- clean TiN (100) facet, SiH2I2 adsorbed, 1.16 nm² cell, gas at 10 Pa: transition-state theory on optB88-vdW//r2SCAN+rVV10 (remark: not checked against measurements) log10 of the equilibrium fractional coverage by the intact molecule, ignoring reactions (250 °C) 0.0
- β-Si3N4(0001) with a mixed termination of Si-H at 6.0 nm⁻² and NH at 6.0 nm⁻², Mo(CO)6 adsorbed, 1.50 nm² cell, gas at 10 Pa: transition-state theory on optB88-vdW//r2SCAN+rVV10 (remark: not checked against measurements) log10 of the equilibrium fractional coverage by the intact molecule, ignoring reactions (250 °C) -8.1
- bare Ru(0001) slab, tricarbonyl(trimethylenemethane)ruthenium adsorbed on a full inhibitor layer of CF3COOH (bound by CF3COOH → C2O2F3* + ½ H2; 6.3 per nm²), 1.57 nm² cell, gas at 10 Pa: transition-state theory on optB88-vdW//r2SCAN+rVV10 (remark: not checked against measurements; with estimated vibrations) log10 of the equilibrium fractional coverage by the intact molecule, ignoring reactions (250 °C) -10.2
- methylated amorphous SiO2 (a model of SiOCH), with 2.8 Si-CH3 and 1.4 OH per nm², tricarbonyl(trimethylenemethane)ruthenium adsorbed on a full inhibitor layer of butyl(dimethylamino)dimethylsilane (bound by SiMe2(nBu)(NMe2) + H* → SiC6H15* + C2H7N; 0.7 per nm²), 1.45 nm² cell, gas at 10 Pa: transition-state theory on rev-vdW-DF2//r2SCAN+rVV10 (remark: not checked against measurements; one patch of a glass that a learned potential made; the slab may have a lower form; with estimated vibrations) log10 of the equilibrium fractional coverage by the intact molecule, ignoring reactions (250 °C) -9.4
- amorphous Al2O3 with 7.2 OH per nm², bis(ethylbenzene)molybdenum adsorbed on a full inhibitor layer of (dimethylamino)trimethylsilane (bound by SiMe3(NMe2) + H* → SiC3H9* + C2H7N; 2.7 per nm²), less one molecule per cell,, 1.11 nm² cell, gas at 10 Pa: transition-state theory on HSE06-D3(BJ)//r2SCAN+rVV10 (remark: not checked against measurements; crowded by its periodic images; one patch of a glass that a learned potential made; the slab has a lower form; with estimated vibrations) log10 of the equilibrium fractional coverage by the intact molecule, ignoring reactions (250 °C) -5.2
- bare W(110), WCl5 adsorbed on a full inhibitor layer of acetylacetone (enol) (bound by Hacac → C5H7O2* + ½ H2; 2.7 per nm²), less one molecule per cell,, 1.48 nm² cell, gas at 10 Pa: transition-state theory on r2SCAN+rVV10 (remark: not checked against measurements; with estimated vibrations) log10 of the equilibrium fractional coverage by the intact molecule, ignoring reactions (400 °C) 0.0
- amorphous HfO2 with 6.7 OH per nm², tetrakis(dimethylamido)hafnium adsorbed, 1.19 nm² cell, gas at 10 Pa: transition-state theory on rev-vdW-DF2//r2SCAN+rVV10 (remark: not checked against measurements; includes a rearrangement of the surface; one patch of a glass that a learned potential made) log10 of the equilibrium fractional coverage by the intact molecule, ignoring reactions (250 °C) -4.2
- OH-terminated amorphous Ta2O5 (4.7 OH nm⁻²), HfCl4 adsorbed on a full inhibitor layer of acetic acid (bound by AcOH + OH* → C2H3O2* + H2O; 3.9 per nm²), less one molecule per cell,, 1.27 nm² cell, gas at 10 Pa: transition-state theory on ωB97M-V//r2SCAN+rVV10 (remark: not checked against measurements; one patch of a glass that a learned potential made; the slab has a lower form; with estimated vibrations) log10 of the equilibrium fractional coverage by the intact molecule, ignoring reactions (250 °C) 0.0
- bare Cu(111) slab, HfCl4 adsorbed on a full inhibitor layer of HCOOH (bound by HCOOH → CHO2* + ½ H2; 6.7 per nm²), 1.48 nm² cell, gas at 10 Pa: transition-state theory on r2SCAN+rVV10 (remark: not checked against measurements; the inhibitors move aside, over an unknown barrier; with estimated vibrations) log10 of the equilibrium fractional coverage by the intact molecule, ignoring reactions (250 °C) 0.0
- bare Pt(111), HfCl4 adsorbed on a full inhibitor layer of acetic acid (bound by AcOH → C2H3O2* + ½ H2; 7.2 per nm²), less one molecule per cell,, 1.67 nm² cell, gas at 10 Pa: transition-state theory on r2SCAN+rVV10 (remark: not checked against measurements; with estimated vibrations) log10 of the equilibrium fractional coverage by the intact molecule, ignoring reactions (250 °C) -2.1
- bare Mo(110), phenylphosphonic acid adsorbed, 1.12 nm² cell, gas at 10 Pa: transition-state theory on r2SCAN+rVV10 log10 of the equilibrium fractional coverage by the intact molecule, ignoring reactions (250 °C) 0.0
- bare Co(0001) slab, tetrakis(dimethylamido)hafnium adsorbed on a full inhibitor layer of (dimethylamino)trimethylsilane (bound by SiMe3(NMe2) → SiC5H14N* + ½ H2; 2.0 per nm²), less one molecule per cell,, 1.47 nm² cell, gas at 10 Pa: transition-state theory on r2SCAN+rVV10 (remark: not checked against measurements; with estimated vibrations) log10 of the equilibrium fractional coverage by the intact molecule, ignoring reactions (250 °C) -5.0